First-principles data

At the HSE06 level, Mo(Al) in sapphire (aluminum(III) oxide) (charge +1, spin 1, about C1 symmetry, nucleus: Mo with 6 O at 1.94 to 2.05 Å, part of the defect and with the most spin) (remark: not checked against measurements) shows a quadrupole coupling eQVzz/h of ⁹⁵Mo of -9.08 MHz and a field-gradient asymmetry η of 0.56. At the DD-PBE0 on HSE06 geometries level, Mo on C's site in C (Fd-3m) (charge +1, spin 1/2, about C2v symmetry, nucleus: Mo with 12 C at 1.85 to 2.57 Å, part of the defect and with the most spin) (remark: not checked against measurements) shows a quadrupole coupling eQVzz/h of ⁹⁵Mo of -5.24 MHz.